Simulation summary

Task: estimate the HSE06 result for a (100) slab of CaInO2Cl in C2/m (5.4 Å film).
Answer: calculated Eg^dir 2.810 eV